Simulation summary

r2SCAN meta-GGA predicts that rhombohedral Mg4VO5 (R-3m, No. 166) has a formation energy from the elements of -2.82 eV/atom.